lutetium(III) selenide (P$\bar{3}$m1) by WC (remark: doubtful: it includes the strain energy of another functional's geometry) → relative energy vs. the R$\bar{3}$c polymorph 35.96 meV atom⁻¹
tellurium trioxide (P6$_{3}$22) by DFT-HSE06 (remark: doubtful: it includes the strain energy of another functional's geometry) → relative energy vs. the R$\bar{3}$c polymorph 85.29 meV atom⁻¹